formula & symmetry & method & remark & bulk over shear modulus & longitudinal sound speed [km/s] & transverse sound speed [km/s] & mean sound speed [km/s] & Debye temperature [K] & minimum lattice thermal conductivity [W/(m K)] \\
\hline
Pd$_5$SiSb & #123 & r2SCAN & metallic, and in good metals electrons carry most of the heat & 3.20 & 4.81 & 2.26 & 2.54 & 302 & 0.83 \\
SrPtSb & P63/mmc & r²SCAN+rVV10 & metallic, and in good metals electrons carry most of the heat & 2.64 & 3.57 & 1.79 & 2.01 & 200 & 0.45 \\
YbClF & #129 & r2SCAN & - & 1.95 & 3.80 & 2.10 & 2.34 & 270 & 0.67 \\
NdNi2Si2 & I4/mmm & r2SCAN & metallic, and in good metals electrons carry most of the heat & 1.81 & 5.92 & 3.34 & 3.71 & 442 & 1.1 \\
Sr2Au2Sn & Immm & r2SCAN & metallic, and in good metals electrons carry most of the heat & 2.34 & 3.16 & 1.65 & 1.84 & 182 & 0.39 \\
Ag$_3$Sb & #59 & r2SCAN & metallic, and in good metals electrons carry most of the heat & 4.37 & 3.39 & 1.42 & 1.61 & 178 & 0.48 \\
Hf$_4$PtZn$_3$ & #25 & r2SCAN & metallic, and in good metals electrons carry most of the heat & 2.24 & 4.15 & 2.20 & 2.46 & 278 & 0.69 \\
Mg$_4$P$_2$O & #139 & r2SCAN & - & 1.46 & 8.04 & 4.81 & 5.32 & 636 & 1.6 \\
Y$_2$HfZn$_6$ & #191 & r2SCAN & metallic, and in good metals electrons carry most of the heat & 1.57 & 4.67 & 2.74 & 3.04 & 342 & 0.80 \\
Sr$_7$Pt$_3$ & #62 & r2SCAN & metallic, and in good metals electrons carry most of the heat & 2.23 & 2.89 & 1.53 & 1.71 & 156 & 0.31 \\
Nb4FeSi3 & I4/mcm & r2SCAN & metallic, and in good metals electrons carry most of the heat & 1.92 & 6.87 & 3.81 & 4.25 & 512 & 1.3 \\
TaMoSe$_2$S$_2$ & #187 & r²SCAN+rVV10 & metallic, and in good metals electrons carry most of the heat & 1.66 & 3.73 & 2.16 & 2.40 & 262 & 0.61 \\
Na$_6$CdBr$_6$Cl$_2$ & #225 & r²SCAN+rVV10 & - & 1.65 & 3.41 & 1.98 & 2.19 & 221 & 0.47 \\
ScNiPd & C2/m & r2SCAN & metallic, and in good metals electrons carry most of the heat & 3.38 & 5.05 & 2.33 & 2.62 & 317 & 0.89 \\
YTi$_2$Pd$_9$ & #123 & r2SCAN & metallic, and in good metals electrons carry most of the heat & 2.12 & 5.26 & 2.83 & 3.16 & 377 & 0.98 \\
La4YAg & P4/mmm & r2SCAN & metallic, and in good metals electrons carry most of the heat & 1.61 & 3.07 & 1.79 & 1.99 & 182 & 0.35 \\
Ta$_4$ZnSi & #97 & r2SCAN & metallic, and in good metals electrons carry most of the heat & 1.55 & 5.36 & 3.16 & 3.50 & 412 & 1.0 \\
Y$_5$Ru$_4$In & #123 & r2SCAN & metallic, and in good metals electrons carry most of the heat & 2.29 & 4.52 & 2.37 & 2.66 & 287 & 0.68 \\
Eu$_2$Ni$_{12}$P$_7$ & #174 & r2SCAN & metallic, and in good metals electrons carry most of the heat & 2.40 & 5.77 & 2.99 & 3.34 & 429 & 1.2 \\
Mn2Pd9Au & P4/mmm & r2SCAN & metallic, and in good metals electrons carry most of the heat & 3.07 & 4.53 & 2.16 & 2.43 & 293 & 0.81 \\
Ti2TeS3 & Pm & r²SCAN+rVV10 & metallic, and in good metals electrons carry most of the heat & 1.54 & 3.88 & 2.29 & 2.54 & 271 & 0.60 \\
Co$_5$RuAl$_6$ & #65 & r2SCAN & metallic, and in good metals electrons carry most of the heat & 1.41 & 7.31 & 4.41 & 4.88 & 640 & 1.7 \\
CrAu$_8$ & #139 & r2SCAN & metallic, and in good metals electrons carry most of the heat & 6.90 & 3.19 & 1.11 & 1.26 & 145 & 0.45 \\
KZnAs & #194 & r²SCAN+rVV10 & - & 1.37 & 4.41 & 2.68 & 2.96 & 299 & 0.62 \\